Computed values

Si dangling bond with three C neighbors and an added F atom near the 4H-SiC(11-20)/SiO₂ interface, Δz = 0.8 Å into 4H-SiC from interface 1; r²SCAN (remark: one site in one model; the site was built around H, so may be tight; a lower structure may be missing; not checked against measurements); binding energy (positive if bound) relative to interstitial F 5.7 Å into the 4H-SiC (Fermi level at the VBM of 4H-SiC): 5.77 eV; binding energy (positive if bound) relative to interstitial F 5.7 Å into the 4H-SiC (Fermi level at mid-gap of 4H-SiC): 6.51 eV; binding energy (positive if bound) relative to interstitial F 5.7 Å into the 4H-SiC (Fermi level at the CBM of 4H-SiC): 5.03 eV